* monoclinic P4Se5S (space group Cm, No. 8): r²SCAN+D4 (remark: doubtful: the cell and its end members may not have kept one structure) energy relative to the composition-weighted average of P2Se3 and P2S3 in their C2/m forms 11.61 meV per atom